Simulation summary

Sc5Mn4Cu (space group P4/mmm) was studied in PBEsol+SOC, where its net spin moment equals 0.75 Bohr magnetons per atom. Within r2SCAN-L, Sr3IrO6 (space group Fm-3m) (fixed Ba3IrO6 cell) is found to have a net spin moment of 0.30 Bohr magnetons per atom.